compound & symmetry & system & experiment & method & result \\
\hline
NbPt4Se8Te2 & P3m1, trigonal & - & - & r2SCAN+D3(BJ) & lattice parameter a 3.732 angstrom; cell parameter along the c axis 27.90 angstrom; ρ 8.686 g/cm^3; mean distance to the closest neighbouring atom 2.560 angstrom; distance from niobium to the closest atom in its first coordination shell 2.630 angstrom; longest center-to-vertex distance in the Nb coordination polyhedron 2.824 angstrom \\
TiTaO4 & I-4m2, tetragonal & +0.8% biaxial strain in the (001) plane & - & r2SCAN & lattice parameter a 3.942 angstrom; cell parameter along the c axis 9.746 angstrom; ρ 6.421 g/cm^3; mean distance to the closest neighbouring atom 1.995 angstrom; distance from tantalum to the closest atom in its first coordination shell 1.978 angstrom; longest center-to-vertex distance in the Ta coordination polyhedron 2.005 angstrom \\
Ag3Al4 & R-3m, rhombohedral & - & - & PBEsol & lattice parameter a 2.940 angstrom; cell parameter along the c axis 45.72 angstrom; ρ 6.280 g/cm^3; mean distance to the closest neighbouring atom 2.719 angstrom \\
Mg2Cd2ZnS5 & Cm, monoclinic & - & - & PBEsol & lattice parameter a 13.26 angstrom; cell length b 3.998 angstrom; cell parameter along the c axis 9.820 angstrom; ρ 3.653 g/cm^3; mean distance to the closest neighbouring atom 2.412 angstrom; lattice angle β of the conventional cell 119.3 ° \\
NbCo3 & R-3m, rhombohedral & - & - & r2SCAN & lattice parameter a 5.110 angstrom; cell parameter along the c axis 18.58 angstrom; ρ 9.595 g/cm^3; mean distance to the closest neighbouring atom 2.466 angstrom \\
CoVO4 & Cmmm, orthorhombic & -1% biaxial strain in the (100) plane & - & r2SCAN & lattice parameter a 6.191 angstrom; cell length b 6.184 angstrom; cell parameter along the c axis 2.800 angstrom; ρ 5.386 g/cm^3; mean distance to the closest neighbouring atom 1.861 angstrom; distance from oxygen to the closest atom in its first coordination shell 1.858 angstrom \\
chalcopyrite silver indium sulfide & I-42d, tetragonal & +0.75% biaxial strain in the (001) plane & unstrained AgInS2 (chalcopyrite, I-42d): density 5 g/cm³ (X-ray); unstrained AgInS2 (chalcopyrite, L.T., I-42d): a = 5.828, c = 11.19 Å (298 K) & HSE06 & lattice parameter a 5.955 angstrom; cell parameter along the c axis 11.23 angstrom; ρ 4.783 g/cm^3; mean distance to the closest neighbouring atom 2.504 angstrom; distance from sulfur to the closest atom in its first coordination shell 2.477 angstrom; longest center-to-vertex distance in the S coordination polyhedron 2.587 angstrom \\
MoSeTe & Cm, monoclinic & - & - & r2SCAN+rVV10 & lattice parameter a 28.09 angstrom; cell length b 3.424 angstrom; cell parameter along the c axis 5.925 angstrom; ρ 7.193 g/cm^3; mean distance to the closest neighbouring atom 2.597 angstrom; lattice angle β of the conventional cell 101.4 ° \\